Simulation summary

Q: What does DD-PBE0 give for La3YSe6 (P3m1)?
A: The theoretical band gap is 2.48 eV.

Task: estimate the HSE06 result for HfCuAl (P-6m2) (remark: without LO-TO splitting).
Answer: ω_max(Γ) 344 cm⁻¹

Q: What does vdW-DF-cx give for Zn5Se4Te (R3m)?
A: The theoretical band gap is 0.44 eV.

Q: What does PBEsol give for Ga4PAsSb2 (P3m1)?
A: The lowest zone-center optical phonon frequency (negative if imaginary) is 36.19 cm⁻¹, the Tr(κL)/3 at room temperature is 14.52 W/mK, the in-plane (⊥ c) lattice thermal conductivity at room temperature is 16.47 W/mK, the κL along the c axis at room temperature is 10.60 W/mK and the mean phonon thermal conductivity κph at room temperature, excluding phonon-isotope scattering is 14.76 W/mK.